Computed values

* BaSrAg₄ (Immm), cell parameters taken from BaSrCu₄: r2SCAN meta-GGA near-Fermi-level density of states (DOS, window half-width ≈ 0.2 eV) 0.416 states/eV per atom